Within DD-r2SCANH with spin-orbit coupling, monoclinic Sb4Se3S3 (space group P21/m) is found to have an excess of the smallest direct bandgap over the fundamental bandgap at the DD-r2SCANH level of 0.11 eV.

orthorhombic Mg2InAsN4 (space group Pmn21) was studied in HSE06 hybrid DFT, where its total magnetic moment per atom equals 0.0 μB/atom.

CdTe (cadmium telluride) was studied in r2SCAN meta-GGA, where its r2SCAN Boltzmann-transport lattice thermal conductivity κl along the best-conducting direction at 300 K equals 6.04 W/mK.

Within HSE06 hybrid DFT, monoclinic AgP2 (silver diphosphide) (space group P21/c) is found to have a calculated direct band gap of 1.36 eV.

monoclinic silver antimony sulfide (space group C2/c) was studied in DD-RSH-CAM with spin-orbit coupling, where its calculated VBM–CBM gap equals 2.1 eV. Measurements on it find a band gap of 1.7 eV (miargyrite).

a rhombohedral Zn3Al2(01-15) slab (space group R-3m) was studied in r2SCAN meta-GGA, where its surface energy equals 0.7 J/m^2.

tetragonal MgGa2S4 (magnesium thiogallate) (space group I-4) (temperature: 300, mass of: S, mass: 79.0) was studied in Boltzmann equation in r2SCAN+rVV10, with S's mass set to 79, where its orientation-averaged phonon thermal conductivity at 300 K from the Boltzmann transport equation using r²SCAN and a modified mass for one element equals 8.37 W/mK, its maximum directional κL at 300 K from the r2SCAN phonon Boltzmann transport equation with one element's mass modified equals 10.69 W/mK, its minimum over directions of the lattice thermal conductivity κl at 300 K from r2SCAN Boltzmann transport with mass substitution on one element equals 7.21 W/mK, its κ_lat anisotropy ratio (max/min) at 300 K from the r2SCAN phonon BTE with mass substitution on a single element equals 1.48, its κ_lat (avg., isotopically pure, 300 K, r2SCAN-BTE, mass of one element modified) equals 8.51 W/mK and its average phonon linewidth-to-frequency ratio at 300 K from the r2SCAN Boltzmann transport equation with the mass of one element modified equals 0.70 %.

GeTe2 (space group I-42d) was studied in AMSET (on HSE06's bands), where its electron mobility in the photodiode equals 76.5 cm2/V·s and its μp in the photodiode equals 70.5 cm2/V·s.

Si2BP (space group I-42d) was studied in DD-RSH-CAM, where its offset of the lowest direct gap above the band gap calculated with DD-RSH-CAM equals 0.00 eV.

Within r2SCAN meta-GGA, GdTa7O19 (space group P-6c2) is found to have a shear elastic modulus of 53 GPa and a Young's modulus E of 147 GPa.

orthorhombic ZrNbB3 (space group Cmcm) was studied in DFT (PBEsol), where its electrical resistivity at 300 K equals 9 μΩ·cm.

Within r2SCAN+U, rhombohedral Y3MoO6 (space group R-3) is found to have a ρ of 5.35 g/cm3 and an energy relative to the most stable decomposition products of -6 meV per atom.

rhombohedral V6Fe7 (space group R-3m) was studied in r2SCAN meta-GGA, where its largest atomic magnetic moment equals 2.28 μ_B, its saturation magnetization equals 0.57 T, its magnitude of the spin polarization at the Fermi level equals 24 % and its energy gain of the FM state over the most stable alternative spin configuration equals -13 meV per magnetic atom.

Within Boltzmann equation in r2SCAN+rVV10, with Be's mass set to 65.4, tetragonal Zn3BeTe4 (space group I-42m) (temperature: 300, mass of: Be, mass: 65.4) is found to have a wave-like tunneling fraction of the lattice thermal conductivity at 300 K from the Boltzmann transport equation in r2SCAN with the mass of one element altered of 0.83 %, a r2SCAN BTE 4ph share of heat-carrying phonon scattering at T = 300 K with mass substitution on one element of 14.9 %, a Λ50 at 300 K (phonon BTE, r2SCAN, mass of one element changed) of 265.4 nm, a lattice thermal conductivity along the a axis at 300 K from the Boltzmann transport equation in r2SCAN with the atomic mass of one element changed of 16.06 W/mK, a phonon thermal conductivity along the b axis at T = 300 K from r²SCAN Boltzmann transport calculations with the mass of one atomic species modified of 16.06 W/mK and a κL along c at 300 K (r2SCAN BTE, mass of one atomic species changed) of 15.15 W/mK.

rhombohedral KTbO2 (space group R-3m) was studied in r2SCANh, where its ρ equals 5.91 g/cm3 and its energy relative to the most stable decomposition products equals -155 meV per atom. Experiment gives KTbO2 (R-3m) a density of 5.79 g/cm³ (α-NaFeO2 type, powder, directly measured, not X-ray density).

a hcp magnesium(0001) slab (space group P63/mmc) was studied in r2SCAN meta-GGA, where its work function Φ equals 3.8 eV. Measurements on it find a work function of 3.86 eV (hcp, (0001) face).

orthorhombic YSc2S4 (space group Cmmm) was studied in r2SCAN meta-GGA, where its formation enthalpy equals -2.2 eV atom⁻¹.

Within r2SCAN, for the best-conducting or the mean polarisation, orthorhombic TiNiP2 (space group Pnma) (remark: above a zero of ε1 at 1.31 eV that is too damped to count) is found to have a lowest plasmon energy ħω_p (highest-conductivity or averaged polarization) of 21.52 eV.

monoclinic CdSnSbP (space group Cc) was studied in HSE06 hybrid DFT, where its calculated direct band gap equals 0.52 eV.

tetragonal Mg4Te3Se (space group P-4m2) was studied in r2SCAN+rVV10, where its r2SCAN Boltzmann-transport lattice thermal conductivity κl along the best-conducting direction at 300 K equals 10.79 W/mK and its increase in lattice thermal conductivity on isotopic purification at 300 K (dispersion-corrected r2SCAN) equals 4.8 %.

trigonal Ti2SnO6 (space group P-31m) was studied in r2SCAN meta-GGA, where its total magnetic moment per atom equals 0.0 μB/atom.

Within HSE06 hybrid DFT, tetragonal SrAg2GeS4 (space group I-42m) is found to have a volume per atom of 23 A^3/atom.

Within r2SCAN meta-GGA, a tetragonal Sc4Pt3Al16(101) slab (space group P4/mmm) is found to have a work function Φ of 4.4 eV.

orthorhombic Er2GaSe (space group Cmcm) was studied in Boltzmann equation in r2SCAN+rVV10 (remark: without scattering by electrons; metallic, and in good metals electrons carry most of the heat; the lattice part leaves out scattering by electrons, so may be too high), where its κL,max/κL,min at 300 K (r2SCAN, BTE) equals 1.68, its smallest eigenvalue of the κL tensor at 300 K (r2SCAN-BTE) equals 6.14 W/mK and its mean phonon thermal conductivity κph at 300 K calculated using r2SCAN with van der Waals corrections equals 8.8 W/mK.

SrAg4Cd (space group P-6m2) was studied in DFT (PBEsol), where its ρ equals 8.13 g/cm3, its energy relative to the most stable decomposition products equals 6 meV per atom and its total density of states (TDOS) at EF equals 0.42 per eV per atom.

orthorhombic CuHgSeI (space group Pna21) was studied in r2SCAN+rVV10, where its ρ equals 7.07 g/cm3, its energy relative to the most stable decomposition products equals 14 meV per atom and its cohesive energy per atom equals 2.50 eV atom⁻¹.

Within HSE06+D3, monoclinic RbCOF3 (rubidium trifluoromethoxide) (space group P21/c) is found to have a volume per atom of 15 A^3/atom.

Within Eliashberg theory (on r2SCAN's linear response, with PBEsol's spin-orbit correction), tetragonal CeMg4Rh2 (space group P42/mnm) is found to have a product λ⟨ω²⟩ of EPC constant and mean square phonon frequency of 115 meV² and an Allen-Dynes logarithmic average frequency ωln (r2SCAN, any SOC correction included) of 11.4 meV.

Within HSE06 hybrid DFT, monoclinic NaGe3SbTe5 (space group Cm) is found to have a calculated VBM–CBM gap of 0.9 eV.

a cubic NbMo7(111) slab (space group Fm-3m) was studied in r2SCAN meta-GGA (remark: perhaps lowered by a distortion), where its surface energy equals 2.4 J/m^2.

chalcopyrite copper gallium telluride (space group I-42d) was studied in r2SCAN with the gap of HSE06, with independent particles, where its maximum refractive index over all polarization directions at a wavelength of 1550 nm equals 3.28.

hexagonal Pr5Co19B6 (space group P6/mmm) was studied in r2SCAN meta-GGA (remark: 4f levels left out), where its calculated VBM–CBM gap equals 0.0 eV.